Calculated properties

crystal, symmetry, system, functional, remark, result
ordered W₀.₅Mo₀.₅Se₂, "Pmmn, no. 59", "two-dimensional crystal, 5-layer", HSE06@PBE, -, electron affinity 3.65 eV
InGaZnO4, R3m, "(11-20) surface, 6.6 Å film", PBEsol, -, electron affinity 4.79 eV
Sn₄HfS₁₀, "C2/m, no. 12", "two-dimensional crystal, layer count 1", HSE06, "doubtful: the k-mesh, or the interpolation on it, may be too coarse", calculated bandgap energy 2.04 eV
FeO, P42/mmc, "(101) surface, 9.9 Å film", PBEsol, not the ground state, density of states at the Fermi level 0.667 states/eV per atom; spin polarisation in the vicinity of the Fermi level -92.08 %; max. atomic spin moment ms 3.243 μ_B
KC(100), "Immm, no. 71", 11.7 Å thick, HSE03, -, calculated bandgap energy 3.59 eV
ordered In₀.₅Ga₀.₅Se, -, two-dimensional crystal, PBE, -, ionization potential 5.80 eV
zinc-blende Si₀.₅Ge₀.₅(110), "F4̄3m, no. 216", H-terminated 3.9 Å slab, PW91, -, electron affinity 2.88 eV
Cd3HgS2Se2, Pmm2, "As substituting for Se (next to 2 Cd and 2 Hg), 1 in 8", PBE, doubtful, energy of substitution 1.60 eV